evGW@r2SCAN gives CdI2-type SiS₂ a calculated largest E_g near the Fermi energy of 2.847 eV and a calculated gap between the highest occupied and lowest unoccupied levels of 2.847 eV.
r2SCAN meta-GGA predicts that the (001) surface of Nb2Mo (space group I4/mmm) (19.4 Å film) has a density of states within about 0.2 eV of the Fermi energy of 0.935 states/eV per atom.
r2SCAN meta-GGA predicts that a Ca dopant on an Y site (Ca(Y)) in monoclinic WYN₃ (space group P2₁/m) (1/8 substitution) has a lattice parameter along the a axis of 5.725 angstrom, a unit-cell parameter b of 3.633 angstrom, a c-axis lattice parameter of 7.951 angstrom, a ⟨d_NN⟩ (dopant site, 6-fold coordination) of 2.464 angstrom and an atomic volume change ΔΩ/Ω_0 of 0.531 %.
GGA-PBEsol gives a Fe dopant on a Mo site (Fe(Mo)) (next to 1 Mo, 3 Ta and 4 W) in trigonal Mo₄W₃Ta₂ (space group P3̄m1) (1/16 substitution) (remark: doubtful) a net μ_spin per cell of 1.279 μB.